Simulation summary

| crystal | method | E_f [eV per atom] |
|---|---|---|
| Zr2InC MAX phase | r²SCAN+D3 | -0.84 |